Computed values

CdTe, substitutional La on the Cd site (La_Cd)
functional: DD-RSH-CAM + a hydrogenic model with r²SCAN's band mass
remark: spin-orbit coupling matters here, and is left out; less sure for a partly filled d or f shell; this method missed its lab check
ε(0/+1) − Ev: 1.95 eV
Ec − ε(0/+1): 0.01 eV

InGaZnO4 [P2/m, no. 10], Zn vacancy defect adjacent to substitutional Al on the Zn site (Vac_Zn–Al_Zn), cation-ordered structure, total magnetic moment 1 μB for q = 0 and 0 μB for q = -1
functional: r²SCAN
remark: one charge is never the lowest (negative U); this method missed its lab check
ε(-1/0) − Ev: 0.12 eV
Ec − ε(-1/0): 1.67 eV